Calculated properties

Ru(10-11) with adsorbed cyclo-C(CC)CHCH(O)CHCH was studied in rev-vdW-DF2, where its net Bader charge on the adsorbate equals -1.54 e, its work function change on adsorption (one adsorbate per 0.93 nm²) equals -0.63 eV and its highest harmonic wavenumber of the adsorbate equals 3066 cm-1.